First-principles data

Q: What does r2SCAN give for Hf5Ga3 (P6_3/mcm, no. 193) (remark: the magnetic order is undecided)?
A: The largest atom-resolved magnetic moment is 0.15 Bohr magnetons, the magnetic polarization J is 0.05 T, the magnitude of the spin polarization at the Fermi level is 0.00 % and the energy gain of the FM state over the most stable alternative spin configuration is 2 meV per magnetic atom.

Q: What does r2SCAN give for RbCu6O8 (Pmmm) (remark: the magnetic order is undecided)?
A: The largest atom-resolved magnetic moment is 0.49 Bohr magnetons, the magnetic polarization J is 0.04 T, the magnitude of the spin polarization at the Fermi level is 47 % and the energy gain of the FM state over the most stable alternative spin configuration is -3 meV per magnetic atom.

Task: estimate the r2SCAN result for LiCu3Rh6O12 (P-31m, no. 162) (remark: the magnetic order is undecided).
Answer: largest atom-resolved magnetic moment 0.16 Bohr magnetons, magnetic polarization J 0.09 T, magnitude of the spin polarization at the Fermi level 78 % and energy gain of the FM state over the most stable alternative spin configuration 0.0 meV per magnetic atom

Q: What does r2SCAN give for Gd12Mg3Al10Si6O48 (R-3, no. 148) (remark: the magnetic order is undecided)?
A: The largest atom-resolved magnetic moment is 6.87 Bohr magnetons, the magnetic polarization J is 0.00 T and the energy gain of the FM state over the most stable alternative spin configuration is -1 meV per magnetic atom.

Task: estimate the r²SCAN+rVV10 result for zinc-blende MnTe.
Answer: largest atom-resolved magnetic moment 4.34 Bohr magnetons, magnetic polarization J 0.00 T and energy gain of the FM state over the most stable alternative spin configuration -110 meV per magnetic atom
Experiment gives MnTe (NiAs type, P63/mmc) an ordered moment of 5 μB (for Mn).

Task: estimate the r²SCAN+U result for Cu2ScO4 (C2/c, no. 15).
Answer: largest atom-resolved magnetic moment 0.63 Bohr magnetons, magnetic polarization J 0.00 T and energy gain of the FM state over the most stable alternative spin configuration -5 meV per magnetic atom

Task: estimate the r²SCAN+U result for MnAu2TeO6 (C2, no. 5).
Answer: largest atom-resolved magnetic moment 2.71 Bohr magnetons, magnetic polarization J 0.00 T and energy gain of the FM state over the most stable alternative spin configuration -5 meV per magnetic atom

Task: estimate the r2SCAN result for Cs8Co3FeW3ReN14 (P1, no. 1).
Answer: largest atom-resolved magnetic moment 2.81 Bohr magnetons and energy gain of the FM state over the most stable alternative spin configuration -118.1 meV per magnetic atom

Task: estimate the r2SCAN result for Nb29N50 (Amm2, no. 38) (remark: the magnetic order is undecided).
Answer: largest atom-resolved magnetic moment 0.56 Bohr magnetons, magnetic polarization J 0.04 T and magnitude of the spin polarization at the Fermi level 28 %

Q: What does r2SCAN give for Cu2FeS3 (Cc, no. 9)?
A: The largest atom-resolved magnetic moment is 3.33 Bohr magnetons, the magnetic polarization J is 0.00 T, the magnitude of the spin polarization at the Fermi level is 0.00 % and the energy gain of the FM state over the most stable alternative spin configuration is -44 meV per magnetic atom.

Q: What does r2SCAN give for VW8In (P4/nmm)?
A: The largest atom-resolved magnetic moment is 1.41 Bohr magnetons, the magnetic polarization J is 0.00 T, the magnitude of the spin polarization at the Fermi level is 0.00 % and the energy gain of the FM state over the most stable alternative spin configuration is -7 meV per magnetic atom.

Task: estimate the r2SCAN result for Zr3Al2 (P4_2/mnm, no. 136) (remark: the magnetic order is undecided).
Answer: largest atom-resolved magnetic moment 0.09 Bohr magnetons, magnetic polarization J 0.03 T, magnitude of the spin polarization at the Fermi level 8 % and energy gain of the FM state over the most stable alternative spin configuration 1 meV per magnetic atom

Task: estimate the r2SCAN result for Fe3Al2Si3O12 (Ia-3d).
Answer: largest atom-resolved magnetic moment 3.53 Bohr magnetons, magnetic polarization J 0.24 T and energy gain of the FM state over the most stable alternative spin configuration -4 meV per magnetic atom

Q: What does r²SCANh give for Y11MnGa20O48 (C2, no. 5) (remark: the magnetic order is undecided)?
A: The largest atom-resolved magnetic moment is 3.35 Bohr magnetons and the magnetic polarization J is 0.05 T.

Task: estimate the r2SCAN result for CuNi3O5 (Cm, no. 8) (remark: the magnetic order is undecided).
Answer: largest atom-resolved magnetic moment 1.51 Bohr magnetons and magnetic polarization J 0.04 T

Task: estimate the r²SCAN+U result for Mn8Sb16O33 (P1, no. 1).
Answer: largest atom-resolved magnetic moment 4.18 Bohr magnetons and magnetic polarization J 0.00 T

Q: What does r2SCAN give for Fe9B2As4 (I-42m, no. 121)?
A: The largest atom-resolved magnetic moment is 2.45 Bohr magnetons, the magnetic polarization J is 1.10 T, the magnitude of the spin polarization at the Fermi level is 23 % and the energy gain of the FM state over the most stable alternative spin configuration is -10 meV per magnetic atom.

Task: estimate the r2SCAN result for MgCoP (Pnma, no. 62).
Answer: largest atom-resolved magnetic moment 0.53 Bohr magnetons, magnetic polarization J 0.00 T, magnitude of the spin polarization at the Fermi level 0.00 % and energy gain of the FM state over the most stable alternative spin configuration -4.8 meV per magnetic atom

Task: estimate the r²SCAN+rVV10 result for Rb2Co3Ni6In6Sn5 (R3m, no. 160) (remark: the magnetic order is undecided).
Answer: largest atom-resolved magnetic moment 1.74 Bohr magnetons, magnetic polarization J 0.12 T, magnitude of the spin polarization at the Fermi level 6 % and energy gain of the FM state over the most stable alternative spin configuration 0.0 meV per magnetic atom

Q: What does r2SCAN give for EuUS2 (P4/nmm, no. 129)?
A: The largest atom-resolved magnetic moment is 6.73 Bohr magnetons, the magnetic polarization J is 0.00 T, the magnitude of the spin polarization at the Fermi level is 0.00 % and the energy gain of the FM state over the most stable alternative spin configuration is -9 meV per magnetic atom.

Task: estimate the r²SCANh result for OsW4Te11O48 (P-1, no. 2) (remark: the magnetic order is undecided).
Answer: largest atom-resolved magnetic moment 0.82 Bohr magnetons and magnetic polarization J 0.03 T

Q: What does HSE06 give for CuMgO2 (Cmme, no. 67)?
A: The largest atom-resolved magnetic moment is 0.71 Bohr magnetons, the magnetic polarization J is 0.00 T and the energy gain of the FM state over the most stable alternative spin configuration is -75 meV per magnetic atom.

Q: What does r2SCAN give for Mn2Pd9I (P-4m2, no. 115) (remark: the magnetic order is undecided)?
A: The largest atom-resolved magnetic moment is 4.20 Bohr magnetons, the magnetic polarization J is 0.00 T, the magnitude of the spin polarization at the Fermi level is 0.00 % and the energy gain of the FM state over the most stable alternative spin configuration is -34 meV per magnetic atom.

Q: What does r²SCAN+U+rVV10 give for Fe2Cr2O9 (C2/c, no. 15)?
A: The largest atom-resolved magnetic moment is 3.65 Bohr magnetons, the magnetic polarization J is 0.00 T and the energy gain of the FM state over the most stable alternative spin configuration is -166 meV per magnetic atom.